Computed values

MACE-MPA-0+D3(BJ) (machine-learned potential) run on GeO8Sc4 in C2/m, monoclinic finished: G_Hill = 51.57 GPa, isotropic Young's modulus in the Voigt–Reuss–Hill (VRH) scheme = 135.1 GPa, highest Γ-point phonon frequency of the simulation cell = 682.6 cm^-1, Poisson's ratio νH in the Hill approximation = 0.310, longitudinal wave speed cL in a polycrystal = 6.796 km/s, vt (polycrystal) = 3.567 km/s
PBEsol run on Cu3Sc3Se8Si in P-4, tetragonal finished: CBM effective mass = 0.51 mₑ
HSE06 run on AlSe in Fm-3m, cubic, lattice fixed to that of InSe finished: computed band gap = 0.0 eV
optB86b-vdW run on SnGeSi6 in Cm finished: formation energy per atom = 0.1 eV/atom